Compound & Symmetry & Method & T$_c$ (μ* = 0.10) [K] & T$_c$ (μ* = 0.16) [K] \\
\hline
Sc$_3$PtGa$_5$ & P$\bar{6}$2m & r²SCAN & 0.00 & 0.00 \\